When H2 I1 Lu1 O5 in P1, #1 is calculated with r2SCAN+rVV10, the mean atomic volume is 14.4 Å^3/atom.
When Al4 Ca1 in I4/mmm, #139 is calculated with r2SCAN, the mean atomic volume is 21.0 Å^3/atom.
When SbI3 (BiI3 type, R-3) is measured, the formation enthalpy is -23 kcal/mol (298 K). We ran r2SCAN on SbI3 in C2/m and found that its formation energy is -0.37 eV per atom.
When Au1 Ba1 Ge1 in Imm2, #44 is calculated with PBEsol, the phonon contribution to the resistivity at T = 300 K along the best-conducting axis is 34.00 uOhm cm, the resistivity anisotropy ρ_max/ρ_min is 1.91, the electron-phonon resistivity at 77 K in the Ziman approximation is 9.51 uOhm cm, the phonon-limited TCR at 300 K is 0.346 % per K, the electron momentum relaxation time at 300 K (Drude model) is 17.7 fs and the unscreened plasma energy ħω_p calculated with the PBEsol functional is 2.44 eV.
When indium oxyiodide (InOI) in Cmcm, #63 is calculated with r2SCAN (remark: or more), the effective hole mass m_h* along the direction of largest mass is 50 m_e.
We ran PBEsol, Reuss's bound at 300 K on C2 Lu1 Mo1 in Pnma, #62 and found that its Reuss-averaged bulk modulus at 300 K (PBEsol) is 211.9 GPa.
We ran r2SCAN on Br4 Hg2 O5 Sb4 in C2/c, #15 and found that its mass density is 5.47 g/cm^3, its E_compound − E_competing phases is 20 meV atom⁻¹ and its E_coh is 3.09 eV per atom.
We ran r2SCAN+rVV10 on Cl1 Ga1 S1 in Pmn21, #31 and found that its formation energy is -1.06 eV per atom.